Calculated properties

With DFT (r2SCAN), we obtain for NaYSe2 (No. 10) an energy to give off solid Se of 3.97 eV per atom and a mass that the first step gives off as Se of 29.3 %.